DFT results

r2SCAN+rVV10 gives the etch step (*N)2(*NH)Hf(NH2) + HCl(g) → (*N)2(*NH)HfCl + NH3(g) (HCl replacing NH2; Hf in place of the reacting Si atom; the site also has a dative bond to *NH) on β-Si$_{3}$N$_{4}$(0001) with surface group densities of 6.0 nm⁻² for NH$_{2}$ and 6.0 nm⁻² for NH (computational cell spanning 1.50 nm² in the surface plane) a length of the new hafnium–chlorine bond in the reaction product of 2.44 Å.